[r²SCAN] β-gallium(III) oxide, zirconium–vacancy defect pair (ZrGa–VGa), on the Ga site with 4 O neighbours at a mean 1.84 Å and the Ga site with 4 O neighbours at a mean 1.84 Å, net spin 2 μB at charge 0 and 1 μB at charge -1 (remark: it has rearranged away from the named sites; one charge is never the lowest (negative U); such barriers missed their lab check, and real ones can be far lower): classical capture barrier from the configuration-coordinate curves (electron capture at charge 0) = 0.87 eV
[HISS] wurtzite GaN (P63mc), In on Ga's site next to a vacancy of Ga, net spin 2 μB at charge -1 and 1 μB at charge -2, in a metastable form at charge -2 (remark: from an extrapolated curve; such barriers missed their lab check, and real ones can be far lower): classical capture barrier from the configuration-coordinate curves (electron capture at charge -1) = 0.37 eV, classical capture barrier from the configuration-coordinate curves (hole capture at charge -2) = 1.10 eV
[r²SCAN] silicon-I, germanium–copper defect pair (Ge_{Si}–Cuᵢ), net spin 0 μB at charge +1 and 1 μB at charge 0 (remark: depends on the cell's size; such barriers missed their lab check, and real ones can be far lower): classical capture barrier from the configuration-coordinate curves (electron capture at charge +1) = 0.41 eV, Marcus capture barrier (electron capture at charge +1) = 0.29 eV
[HISS] 3C-silicon carbide (F4̄3m, no. 216), boron replacing carbon (BC), net spin 1 μB at charge 0 and 0 μB at charge -1 (remark: from an extrapolated curve; such barriers missed their lab check, and real ones can be far lower): classical capture barrier from the configuration-coordinate curves (hole capture at charge -1) = 0.14 eV
[r²SCAN] alpha-Al2O3 (R-3c), Co on Al's site, net spin 1 μB at charge +1 and 0 μB at charge 0 (remark: such barriers missed their lab check, and real ones can be far lower): classical capture barrier from the configuration-coordinate curves (hole capture at charge 0) = 0.00 eV, Marcus capture barrier (hole capture at charge 0) = 0.00 eV
[HISS] baddeleyite (zirconium dioxide), cadmium replacing zirconium (CdZr), net spin 1 μB at charge +1 and 0 μB at charge 0 (remark: the same atoms are lower as another defect; the carrier changes its orbital on the way; the host also self-traps holes; from an extrapolated curve; such barriers missed their lab check, and real ones can be far lower): classical capture barrier from the configuration-coordinate curves (hole capture at charge 0) = 0.01 eV
[r²SCAN] monoclinic hafnia, tin–tantalum defect pair (SnHf–TaHf), net spin 1 μB at charge 0 and 0 μB at charge -1 (remark: one charge is never the lowest (negative U); the host also self-traps holes; such barriers missed their lab check, and real ones can be far lower): classical capture barrier from the configuration-coordinate curves (hole capture at charge -1) = 1.45 eV, Marcus capture barrier (hole capture at charge -1) = 1.32 eV
[r²SCAN] zinc-blende GaAs (F-43m), Si on As's site next to a vacancy of As, net spin 0 μB at charge 0 and 1 μB at charge -1 (remark: one charge is never the lowest (negative U); such barriers missed their lab check, and real ones can be far lower): classical capture barrier from the configuration-coordinate curves (electron capture at charge 0) = 0.06 eV, Marcus capture barrier (electron capture at charge 0) = 0.05 eV
[HISS] alpha-quartz silicon dioxide, carbon–copper defect pair (C_{O}–Cuᵢ), net spin 0 μB at charge +3 and 1 μB at charge +2, in a metastable form at charge +2 (remark: the same atoms are lower as another defect; the pair isn't bound at some charges; an unsure charge correction; one vibration describes it poorly; such barriers missed their lab check, and real ones can be far lower): classical capture barrier from the configuration-coordinate curves (hole capture at charge +2) = 0.00 eV, Marcus capture barrier (hole capture at charge +2) = 0.00 eV
[HISS] rutile (titania), rhodium replacing titanium (RhTi), net spin 2 μB at charge +1 and 1 μB at charge 0, in a metastable form at charge +1 and 0 (remark: depends on the cell's size; the host also self-traps holes; such barriers missed their lab check, and real ones can be far lower): classical capture barrier from the configuration-coordinate curves (hole capture at charge 0) = 0.01 eV, Marcus capture barrier (hole capture at charge 0) = 0.01 eV
[HSE] β-silicon nitride, carbon–vacancy defect pair (CSi–VN), on the N site with 3 Si neighbours at a mean 1.73 Å, net spin 1 μB at charge 0 and 0 μB at charge -1, in a metastable form at charge -1 (remark: from an extrapolated curve; such barriers missed their lab check, and real ones can be far lower): classical capture barrier from the configuration-coordinate curves (hole capture at charge -1) = 1.28 eV
[r²SCAN] HfZrO4 (Pc), vacancy of Hf, net spin 1 μB at charge -1 and 0 μB at charge -2 (remark: such barriers missed their lab check, and real ones can be far lower): classical capture barrier from the configuration-coordinate curves (electron capture at charge -1) = 0.76 eV, Marcus capture barrier (electron capture at charge -1) = 0.94 eV